[mBJ] cubic perovskite AgNiF3 (Pm-3m): computed difference between the lowest direct gap and the fundamental band gap in mBJ = 0.05 eV
[mBJ] AgSbP2S6 (No. 163): computed difference between the lowest direct gap and the fundamental band gap in mBJ = 0.42 eV